DFT results

Calculations on antifluorite sodium sulfide with derived from diffusion Monte Carlo on cohesion (with LDA's fixed nodes) and from the RPA on formation and cohesion (on r2SCAN's orbitals) yield a cohesive-energy deficit in the random-phase approximation (RPA) of 0.11 eV atom⁻¹. Calculations on Hg$_{3}$MnS$_{4}$ [R3m, rhombohedral] with HSE06 yield a largest local moment of 4.34 Bohr magnetons, a saturation magnetization of 0.00 T and an E(lowest non-FM order) − E(FM) of -44 meV per magnetic atom. With r2SCAN+rVV10, we obtain for the (101) surface of Mg$_{2}$CdZn$_{2}$Te$_{5}$ [I$\bar{4}$m2, tetragonal] a surface energy per unit area of 0.5 J/m2. Calculations on half-Heusler ScRhTe with r2SCAN+rVV10 yield a ΔE$_{f}$ of -1.2 eV atom⁻¹. With r2SCAN, we obtain for the (010) surface of Fe3Co5 [Cmmm] a surface energy per unit area of 2.5 J/m2. Calculations on Zr$_{2}$PbC [P6$_{3}$/mmc, hexagonal] with r2SCAN yield an atomic volume of 19 Å^3/atom. Calculations on LiCu$_{2}$O$_{2}$ [Pnma, orthorhombic] with r2SCAN yield a calculated smallest direct gap of 1.02 eV. Calculations on LiGeSbTe$_{3}$ [P3m1, trigonal] with the Wannier-Mott model (on r2SCAN's masses and permittivity) (remark: by the Wannier-Mott model) yield a calculated excitonic binding energy entering the optical bandgap of 0.01 eV.